Simulation summary

Compound	Symmetry	System	Functional	Remark	Result
tetragonal FeTa₂O₆	P4₂/mnm	-	r2SCAN	-	energy of formation -2.74 eV/atom
Y3Pt2Ga9	Immm	(011) surface	r2SCAN	-	work function 4.01 eV
CdSiSb2	I-42d	-	r2SCAN+rVV10	-	volume 29.9 Å³/atom
B16PoSe15	Cm	-	r2SCAN+D4	-	energy of formation -0.18 eV/atom
tetragonal TiSnO₄	P-42₁m	-	HSE06	-	computed least direct gap 3.49 eV
orthorhombic ErMn₂O₅	Pbam	-	HSE06	-	energy of formation -2.50 eV/atom
monoclinic CaLaGa₃OS₆	P2₁	-	r2SCAN	-	depth of the self-trapped hole's level 1.66 eV; hole self-trapping energy 0.546 eV
Cu2MoO4	P-1	-	HSE06	-	computed least direct gap 1.83 eV; computed band gap with spin-orbit coupling 1.77 eV
monoclinic Y₂ZrO₅	P2₁/c	-	HSE06	-	computed least direct gap 6.15 eV
MnSn(BO3)2	R-3	-	r2SCAN+U (on a learned potential's structures, which DFT didn't relax again where its forces were small, with any size correction from that potential's own relaxations)	-	migration barrier for interstitial Cu along the easiest path 0.208 eV
CuZn2GaTe4	I-4	no spin	r2SCAN	-	volume 27.9 Å³/atom
Cu6PbSn	Pmm2	(001) surface	r2SCAN	on the CuPb side of (001), nearest to Cu	barrier to splitting gaseous CO2 in r2SCAN 1.152 eV; barrier to splitting adsorbed CO2 in r2SCAN 1.26 eV; transition-state energy for splitting CO2 in r2SCAN 1.15 eV; energy of CO2's fragments side by side in r2SCAN 0.85 eV
trigonal CaMg₂Bi₂	P-3m1	elements: metals	HSE06	-	energy of the cheapest swap of two unlike atoms 1.31 eV
rhombohedral PbAu₃O₆	R-3	-	r2SCAN	-	shear modulus 32 GPa; Young's modulus 84 GPa
ZnGa	Cmcm	interstitial Ne	r2SCAN	-	volume that one added Ne atom takes up 85.1 Å³; change of the cell's net moment with one Ne atom added 0.00 μB
half-Heusler ZrPdSn	-	-	DD-r2SCANH with spin-orbit coupling	-	computed band gap 0.71 eV